Formula	Symmetry	Method	Average volume per atom [A^3/atom]
ZnCaSi	P6_3/mmc	PET-OMAD-S (machine-learned potential)	20